Computed values

According to DD-PBE0 on HSE06 geometries, an yttrium atom occupying an aluminum lattice site in AlN (aluminum nitride) (charge +1, spin 1/2, about Cs symmetry, nucleus: Y with 5 N at 2.14 to 2.84 Å, part of the defect, 2.21 Å from the atom with the most spin) (remark: the isotropic part lacks core polarization) has an isotropic HFCC of ⁸⁹Y of -12.5 MHz and an Y-89 axial HFCC b (A∥ = a_iso + 2b) of -14.1 MHz.
According to PBEsol on HSE06 geometries, a carbon atom occupying an oxygen lattice site next to an yttrium atom occupying an aluminum lattice site in α-alumina (charge 0, spin 1, about C1 symmetry, nucleus: Y with 5 O at 2.06 to 2.33 Å and 1 C at 2.35 Å, part of the defect, 2.35 Å from the atom with the most spin) (remark: the isotropic part lacks core polarization) has an isotropic HFCC of ⁸⁹Y of -29.4 MHz and an Y-89 axial HFCC b (A∥ = a_iso + 2b) of -5.06 MHz.
According to HSE06, N on O's site next to interstitial H in cubic Y2O3 (Ia-3) (charge -1, spin 1/2, about C1 symmetry, nucleus: Y with 6 O at 2.27 to 2.35 Å, 3.76 Å from the atom with the most spin) (remark: hardly checked against measurements for such a metal; this charge is never the stable one; the orbital term is left out, and may be large; the isotropic part lacks core polarization) has an isotropic HFCC of ⁸⁹Y of -32.0 MHz and an Y-89 axial HFCC b (A∥ = a_iso + 2b) of -1.55 MHz.
According to HSE06, a nitrogen atom occupying an oxygen lattice site next to an yttrium atom occupying a lanthanum lattice site in A-lanthanum oxide (charge 0, spin 1/2, on the O site with 6 La at a mean 2.73 Å, about Cs symmetry, nucleus: Y with 6 O at 2.24 to 2.73 Å and 1 N at 2.69 Å, part of the defect, 2.69 Å from the atom with the most spin) (remark: the isotropic part lacks core polarization) has an isotropic HFCC of ⁸⁹Y of 3.91 MHz and an Y-89 axial HFCC b (A∥ = a_iso + 2b) of -0.53 MHz.
According to DD-PBE0 on HSE06 geometries, an yttrium atom occupying a germanium lattice site in rutile germanium dioxide (P4_2/mnm) (charge 0, spin 1/2, about Cs symmetry, nucleus: Y with 8 O at 2.05 to 3.02 Å, part of the defect, 2.3 Å from the atom with the most spin) (remark: the isotropic part lacks core polarization) has an isotropic HFCC of ⁸⁹Y of 4.40 MHz and an Y-89 axial HFCC b (A∥ = a_iso + 2b) of 0.25 MHz.
According to r2SCAN on HSE06 geometries, an yttrium atom occupying a hafnium lattice site next to interstitial hydrogen in HfZrO4 (HZO) (Pc) (polar orthorhombic phase, Hf and Zr in alternate (001) planes, charge -1, spin 1/2, about C1 symmetry, nucleus: Y with 7 O at 2.16 to 2.38 Å and 1 H at 2.41 Å, part of the defect, 3.39 Å from the atom with the most spin) (remark: hardly checked against measurements for such a metal; this charge is never the stable one; the isotropic part lacks core polarization) has an isotropic HFCC of ⁸⁹Y of 2.81 MHz and an Y-89 axial HFCC b (A∥ = a_iso + 2b) of -0.58 MHz.